Simulation summary

According to r²SCAN+U, Sr₂Cr₂O₇ [P1̄] has an average Sr Bader charge of 1.68 e, an average Cr Bader charge of 2.08 e and an average O Bader charge of -1.07 e.

At the r²SCAN level, Ca2Pt4Zn3 [Cmce] shows an average Ca Bader charge of 1.41 e, an average Pt Bader charge of -1.00 e and an average Zn Bader charge of 0.40 e.